Calculations on WMo₂NbS₈ in P6̄m2, No. 187 with PET-OMat-S (machine-learned potential) (remark: doubtful: it includes the strain energy of another functional's geometry) yield an enthalpy of formation of -0.87 eV atom⁻¹.

Calculations on NbReS4 in P-6m2 with rVV10 yield a density of electronic states g(E) within roughly 0.2 eV on either side of the Fermi level of 0.733 states/eV per atom, a degree of spin polarisation around E_F of 7.32 % and a maximum local spin moment of 0.206 Bohr magnetons.

With r²SCAN, we obtain for TaK₂SbO₆ in P4/mmm, No. 123 an enthalpy of formation of -2.37 eV atom⁻¹.

With MACE-MPA-0 (machine-learned potential), we obtain for lithium tetraiodoindate in R3̄m, No. 166 (remark: doubtful: it includes the strain energy of another functional's geometry) an enthalpy of formation of -0.68 eV atom⁻¹.

With GGA-PBE, we obtain for Sn5GeSi4 in R3m (remark: doubtful: it includes the strain energy of another functional's geometry) an enthalpy of formation of 0.22 eV atom⁻¹.

Calculations on NiIrMnNb in Pmm2, No. 25 (ε_[100] = +0.5%, uniaxial) with GGA-PBEsol yield an atomic volume of 13.5 Å³/atom.

With HSE, we obtain for GeHf₃O₈ in C2, No. 5 a calculated E_g of 5.95 eV.

With HSE06@PBE, we obtain for Zr₂GeSiO₈ in I4̄, No. 82 a calculated E_g of 6.32 eV.

With GGA-PBE, we obtain for PdRuSi₂ in Pmn2₁, No. 31 an enthalpy of formation of -0.61 eV atom⁻¹.

Calculations on GeBiSb₃Te₇ in P3m1, No. 156 (under biaxial strain of -3.6% in the (0001) plane, other dimensions fixed) with rev-vdW-DF2 yield a mean NN distance of 2.992 Å, a shortest Ge–X distance (X in the first shell) of 2.935 Å and a maximum first-shell bond length around germanium of 2.937 Å.

Calculations on Sn₂Sr in P4₃32, No. 212 with PET-MAD-S 1.6 (machine-learned potential) yield an isotropic aggregate V_P of 2.923 km s⁻¹, a polycrystalline transverse sound velocity of 0.990 km s⁻¹ and an elastic-constant Debye temperature T_D of 102.8 K.

Experimentally, CoPd (phase not stated) has a saturation moment per atom of 1.16 μB. Calculations on CoPd in R3̄m, No. 166 with GGA-PBEsol yield a net magnetization of 1.08 μ_B/atom.

As measured, Ca2SnO4 (Pbam) has a band gap of 5.05 eV. With HSE06@PBE, we obtain for calcium orthostannate in Pbam, No. 55 a calculated lowest direct band-gap energy E_dir of 4.283 eV.

With revTPSS, we obtain for GaBNAs in Pmm2, No. 25 a density of electronic states g(E) within roughly 0.2 eV on either side of the Fermi level of 0.353 states/eV per atom and an average Fermi velocity of 5.842 10⁵ m/s.

Calculations on a two-dimensional (2D) nanosheet of germanium monotelluride (+1% equibiaxial in-plane strain) with GGA-PBEsol yield a calculated E_g of 0.73 eV.

Experimentally, Ga2O3 (C2/m) has a formation enthalpy of -1080 kJ/mol (298 K). Calculations on alpha-gallium(III) oxide in R3̄c, No. 167 with PBE+D3 (remark: doubtful: it includes the strain energy of another functional's geometry) yield an enthalpy of formation of -1.87 eV atom⁻¹.